Calculated properties

When a (110) slab of MnFe2Ni2 (P4/mmm, no. 123) (3.5 Å film) is calculated with GGA-PBEsol, the work function φ is 4.6 eV. When a (0001) slab of hafnium disilicide (P6222, no. 180) (11.3 Å film) is calculated with LDA, the work function φ is 3.5 eV. In the lab, HfSi2 (Cmcm) shows a work function of 4.51 eV (298 K). We ran r2SCAN+SOC on a (100) slab of CaHf2Ir2 (I4/mmm, no. 139) (8.8 Å film) and found that its work function φ is 3.5 eV. We ran GGA-PBEsol on a (110) slab of Ca3MgIn4 (P4/mmm, no. 123) (13.1 Å film) (remark: doubtful: the cell's symmetry or starting geometry may have kept it from a lower structure) and found that its work function φ is 3.4 eV. We ran GGA-PBEsol on a (100) slab of yttrium nickel borocarbide (I4/mmm, no. 139) (3.5 Å film) and found that its work function φ is 4.4 eV. We ran HSE on a (11-20) slab of CoNiSn4 (R-3m, no. 166) (8.7 Å film) and found that its work function φ is 4.7 eV. We ran GGA-PBEsol on a slab model of the (111) surface of WMo (about 7 Å thick, with Ru for the outermost W) and found that its work function φ is 4.6 eV. When a (100) slab of Ti2Al (Pnma, no. 62) (10.2 Å film) is calculated with r2SCAN+D3(BJ), the work function φ is 3.7 eV. We ran MGGAC on the (10-10) surface of MgFe2 (P63/mmc) (4.1 Å film) and found that its work function φ is 3.9 eV. When a (100) slab of TiNb5 (Cmmm, no. 65) (6.9 Å film) is calculated with GGA-PBEsol, the work function φ is 4.7 eV. When the (0001) surface of VSn2 (P6422) (7.3 Å film) is calculated with GGA-PBEsol, the work function φ is 4.3 eV. We ran HSE on a (110) slab of TaW5 (C2/m, no. 12) (6.0 Å film) and found that its work function φ is 4.1 eV. We ran GGA-PBEsol on the (100) surface of Hf2Co2Au (P4/mbm) (10.4 Å film) and found that its work function φ is 3.9 eV. When a slab model of the (001) surface of Sc3Zr2Co2 (about 15 Å thick (on the ordered crystal's own axes), with Lu for the outermost Sc) is calculated with GGA-PBEsol, the work function φ is 2.7 eV. We ran r²SCAN on the (11-20) surface of Co2Ag3Cu (P3m1) (5.4 Å film) and found that its work function φ is 4.2 eV. When the (100) surface of YCo2Si2 (I4/mmm) (7.7 Å film) is calculated with r²SCAN, the work function φ is 4.3 eV. We ran GGA-PBEsol on a (11-20) slab of Ru2CoNi (P-6m2, no. 187) (6.5 Å film) and found that its work function φ is 4.6 eV. When a (100) slab of PdAu4Ag3 (I4/mmm, no. 139) (10.1 Å film) is calculated with vdW-DF-cx, the work function φ is 4.8 eV. When a (110) slab of MgLa2Y (P4mm, no. 99) (7.8 Å film) is calculated with r²SCAN, the work function φ is 3.0 eV. When the (11-20) surface of Fe4PtNi3 (R3m) (5.1 Å film) is calculated with r²SCAN, the work function φ is 4.3 eV. When a (110) slab of Ag3Cu (P4/mmm, no. 123) (4.0 Å film) is calculated with HSE03 (remark: doubtful), the work function φ is 4.4 eV. When the (110) surface of MgPtPdAl (F-43m) (17.4 Å film) is calculated with GGA-PBEsol, the work function φ is 4.5 eV. We ran GGA-PBEsol on a (110) slab of B2 LuCd (10.2 Å film) and found that its work function φ is 3.9 eV. We ran r2SCAN+SOC on a (11-20) slab of BaMgCu2 (R-3m, no. 166) (4.5 Å film) (remark: doubtful) and found that its work function φ is 2.9 eV. We ran HSE on a (11-20) slab of Ag3Cu2Al3 (R3m, no. 160) (7.1 Å film) and found that its work function φ is 4.1 eV. We ran GGA-PBEsol on a (10-10) slab of Hf3Co2Zn3 (P-62m, no. 189) (17.4 Å film) and found that its work function φ is 4.0 eV. We ran r²SCAN on the (100) surface of Zr4Zn2S (C2/m) (4.4 Å film) and found that its work function φ is 3.5 eV. We ran BEEF-vdW on a (10-10) slab of Mg3RhCu2 (P-3m1, no. 164) (15.2 Å film) and found that its work function φ is 4.0 eV. When the (001) surface of AgAsS (Pnma) (5.9 Å film) is calculated with r²SCAN (remark: doubtful), the work function φ is 4.6 eV. We ran GGA-PBEsol on a (110) slab of MoPAs (C2/m, no. 12) (5.9 Å film) and found that its work function φ is 4.8 eV. We ran HSE on a (100) slab of Mg2IrSi2 (P4/mbm, no. 127) (12.4 Å film) and found that its work function φ is 4.1 eV. When a (010) slab of La2CuSi2 (C2/m, no. 12) (4.2 Å film) is calculated with HISS, the work function φ is 2.5 eV.